DFT results

Gd4O4Se3 (Amm2) by DFT-r2SCAN -> nearest neighbours (Gd–O) 2.24 Å, nearest neighbours (Se–Se) 2.47 Å